Computed values

GGA-PBEsol predicts that Ti₂NbHfSi₄ [Pmmm, no. 47] ((100)-plane biaxial strain: +1.6%) has a longest center-to-vertex distance in the Hf coordination polyhedron of 2.958 Å and a lattice strain Δd/d_0 of the (100) planes of -1.487 %. GGA-PBE predicts that HfWO5 [Pmn21] (at 5 GPa) has a longest center-to-vertex distance in the Hf coordination polyhedron of 2.102 Å and a change in cell volume of -2.944 %. GGA-PBEsol gives Hf2TiVO8 [P2] (+2.4% uniaxial strain along [010]) a longest center-to-vertex distance in the Hf coordination polyhedron of 2.087 Å and a mean transverse strain ε_trans of -1.020 %. GGA-PBEsol predicts that NbZrHfN₃ [Imm2, no. 44] (uniaxially strained by -1% along [100]) has a longest center-to-vertex distance in the Hf coordination polyhedron of 2.230 Å and a mean transverse strain ε_trans of 0.298 %. GGA-PBEsol predicts that NbTaHfN₃ [Imm2, no. 44] (at a pressure of 4 GPa) has a longest center-to-vertex distance in the Hf coordination polyhedron of 2.192 Å and a change in cell volume of -1.284 %. r²SCAN predicts that ZrHf₃N₄ [Imm2, no. 44] (uniaxially strained by +2% along [010]) has a longest center-to-vertex distance in the Hf coordination polyhedron of 2.281 Å and a mean transverse strain ε_trans of -0.360 %. GGA-PBEsol predicts that NbHf3O8 [C222] (+2.4% uniaxial strain along [100]) has a longest center-to-vertex distance in the Hf coordination polyhedron of 2.111 Å and a mean transverse strain ε_trans of -1.051 %. r²SCAN gives MgHf2O5 [Cmcm] a longest center-to-vertex distance in the Hf coordination polyhedron of 2.232 Å.